Simulation summary

| Compound | Symmetry | System | Functional | Calculated band gap [eV] |
|---|---|---|---|---|
| NiSiTa | Pnma, #62 | (100) slab, 6.2 Å film | PBEsol | 0.0 |